Simulation summary

r2SCAN-D4//rev-vdW-DF2 run on gaseous Ga2(C6H14NO)2(Me)4 in the saturated vapor over solid Ga2(C6H14NO)2(Me)4 (C6H14NO has SMILES CC(C)N([O-])C(C)C), molecular crystal, SG P-1, 1 f.u./primitive cell, hypothetical structure modeled on the Al analog (remark: the same calculation in rev-vdW-DF2 missed its lab check on differences between like compounds; melting and decomposition are ignored; this method overstates metal-organics' vapor pressures, on average over tenfold) finished: vapor mole fraction y_i at P_sat = 1 Torr = 1
DD-r2SCAN run on diamond cubic Si, Ge at a substitutional site complexed with Pt at a substitutional site (GeSi–PtSi), total magnetic moment 0 μB for q = +2 and 1 μB for q = +1 (remark: the pair isn't bound at some charges) finished: (2+/+) thermodynamic transition level above the valence band edge = 0.08 eV, (2+/+) thermodynamic transition level below the conduction band edge = 1.07 eV
LAK with a full core hole on r2SCAN geometries run on a-In–Ga–Zn–O with cation ratio In:Ga:Zn = 1:2:1, O atom (neighbours Ga at 1.95 Å (which has 4 O), Ga at 1.95 Å (4 O), In at 2.25 Å (5 O), Zn at 2.32 Å (4 O); 1.58 Å from the defect) at an O vacancy (charge +2; the missing O was bonded to 1 In, 1 Ga and 1 Zn; nearest metals Ga at 1.9 Å, Zn at 2.1 Å, In at 3.0 Å, In at 3.1 Å and In at 3.4 Å), broadened by 1 eV, energy scale aligned to the experimental peak of ZnO (remark: not checked against measurements; a learned potential made the glass; the structure isn't a minimum in HSE06; includes a lasting rearrangement of the glass) finished: O K-edge absorption cross section at the 1st of 3 peaks = 1.20 Mb, X-ray absorption cross-section σ at the 2nd of 3 O K-edge peaks = 0.80 Mb, σ_peak (O K-edge XAS, peak 3 of 3) = 0.43 Mb
harmonic transition-state theory on rev-vdW-DF2 run on Si2H6* → SiH3SiH2* + H* on Si-terminated C54-TiSi2(111) with preadsorbed C6H6 at 1.7 nm⁻², A = 1.82 nm² (remark: this method missed its lab check on clean surfaces' barriers) finished: log10 of the reverse reaction rate per site in s⁻¹ at unit coverages and 300 °C = 9.9, log₁₀ of the reaction probability per gas-surface collision at 300 °C, without blocking by the layer = 0.0
rev-vdW-DF2 run on reaction Rh(MeCp)(chd)* → Rh(cyclo[CH2CHCHCHCHCH])(MeCp)* + H* on Rh(111) precovered with 1.3 (MeCp) per nm², 1.57 nm² cell, chd: 1,3-cyclohexadiene (remark: this method missed its lab check on clean surfaces' barriers) finished: activation barrier relative to the adsorbed reactant = 0.64 eV, transition-state energy relative to that on the clean surface, both referenced to the gas phase = 0.26 eV
rev-vdW-DF2 run on α-quartz SiO2(10-10) with 7.6 vicinal silanols per nm², band of the Si-O stretch of OH bonded to Si (mixed with the motion of the slab's own bonds; bend of OH bonded to Si; the 2nd highest in wavenumber of 3 such; 2 modes per cell) at the reacting site after the step O-H* + HfCl4 → O-HfCl3* + HCl, 1.3 nm² cell (remark: the product may have lower forms) finished: avg. bond length (stretching bonds) = 1.645 Å
r2SCAN on HSE06 geometries run on wurtzite GaN, Ca substituting for Ga complexed with Zn substituting for Ga (CaGa–ZnGa), charge -1, spin 1/2, about Cs symmetry, nucleus: Zn with 4 N at 2.00 to 2.03 Å, part of the defect, 2.03 Å from the atom with the most spin finished: C_Q(⁶⁷Zn) = 13.6 MHz, local spin population from Voronoi analysis = 0.022 electrons
r2SCAN+rVV10 on rev-vdW-DF2 geometries run on unmodified iridium (111), ordered monolayer of the carboxylic acid C8H8O2 (R-COOH → RCOO* + ½ H2, R = benzyl) (remark: not checked against measurements; a thicker slab probably binds a little more strongly; a small difference, which magnifies errors) finished: reaction energy ΔE_r per molecule inserted into the monolayer (from 3.93 to 4.49 molecules/nm², negative if downhill) = 0.3 eV, reaction energy ΔE_r per molecule inserted into the monolayer (from 4.49 to 5.24 molecules/nm², negative if downhill) = -0.3 eV